Computed values

a single Ru adatom on Cu(111) with Sb in a quarter of its top layer / r2SCAN+rVV10 (remark: the added element's arrangement is assumed) / minimum adatom–Cu distance at the TS of the lowest-barrier hop: 2.32 Å / elevation above the unadsorbed surface's outermost atom at the activated state of the easiest hop: 1.14 Å / Bader charge in the transition state (TS) of the easiest hop: 0.00 e / adatom local spin magnetic moment, magnitude, by Hirshfeld analysis at the saddle of the minimum-barrier hop: 1.94 Bohr magnetons